{"formula": "Al(CH3) on Ru(0001)", "xc": "r2SCAN+rVV10//rev-vdW-DF2", "remark": "the same calculation in rev-vdW-DF2 missed its lab check", "energy of formation from Al(s), CH4(g) and H2(g) [eV]": -1.07}
{"formula": "BH on Cl-precovered Mo(110) (8.9 Cl/nm²)", "case": "periodic surface cell of 1.12 square nanometres", "xc": "rev-vdW-DF2", "remark": "this method missed its lab check on clean surfaces", "E_f (vs. BH3(g), H2(g)) [eV]": -1.04, "E_ads − E_ads(clean surface), positive if weaker [eV]": 0.62}
{"formula": "oxygen interstitial (O_i) in a-InGaZnO4 quenched at a rate of 270 K/ps", "case": "at a site where it rests at charge 0 as a peroxide ion, with O bonded to Zn at 2.00 Å, In at 2.07 Å, Ga at 2.30 Å, and O bonded to Ga at 1.95 Å, In at 2.31 Å, In at 2.56 Å, Fermi level at the conduction band minimum, against ½O2", "xc": "HSE06 (relaxed in HSE06)", "remark": "a learned potential made the glass; not checked against measurements, and a related check on crystals missed; one site in one model; includes a lasting rearrangement of the glass", "charged-state formation energy (q = -2) [eV]": -0.99}